Calculated properties

Pd8Cu2In [C2/m], (001) surface, 11.8 Å film; HSEsol; density of states within about 0.2 eV of the Fermi level 0.453 states/eV per atom
Ta3Mo5 [P4/mmm], neutral Mo vacancy (next to 2 Mo and 6 Ta), 32-atom cell, Ta-rich; PBEsol; formation energy 3.38 eV
CdZnS2 [#31]; HSE06; calculated smallest direct gap 2.558 eV
L12 CrPt3, (111) surface, 6.7 Å slab; r2SCAN; calculated band gap 0.00 eV
RbGeVCl6 [#149], neutral native chlorine interstitial, 27-site supercell, all Δμ = 0 relative to the elemental phases; PET-OMat-S (machine-learned potential); formation energy -0.80 eV
K2S2O5 [P21/m]; HSE06; calculated band gap 4.87 eV
Ga7P2As2Sb3 [Cm], neutral Sb vacancy (site 1 of 3), 42-atom cell; r2SCAN+D4; calculated gap between filled and empty levels 0.000 eV
AuAsTe [#12], (100) surface, 11.5 Å slab; PBEsol; density of states within about 0.2 eV of the Fermi level 0.169 states/eV per atom
SrMgPt2Sn [#119], (100) surface, 4.3 Å slab; PBEsol; surface energy 1.04 J/m²
BiSb3O2S4 [#8]; HSE06; calculated band gap 2.09 eV
Ba2Cu2PAs [#38]; OFR2; density of states within about 0.4 eV of the Fermi level 0.191 states/eV per atom
Sr2RuFeO6 [C2/m]; GAM (remark: doubtful: the moment doesn't fit the electron count, so bands are partly filled on this k-mesh); largest spin moment on one atom 3.927 μB
Mg4Sc5Au [P4/mmm], Ag substituting for Mg (8-fold site), 1 in 16; PBEsol; density of states within about 0.4 eV of the Fermi level 1.040 states/eV per atom
TiAl3N4 [#139], neutral aluminum-on-titanium antisite, 40-site supercell, all Δμ = 0 relative to the elemental phases; HSE06 (remark: doubtful: it includes the strain energy of another functional's geometry); formation energy -0.21 eV
Mn6Al11Tl [#38], middle dopant–dopant configuration; PBEsol+DMFT (remark: not the ground state); largest lasting moment of a d shell in the paramagnet 2.289 μB; largest instantaneous moment of a d shell 2.805 μB
TaPd [#123], (110) surface, 3.9 Å slab; LDA (VWN) (remark: doubtful: it includes the strain energy of another functional's geometry); surface energy 2.66 J/m²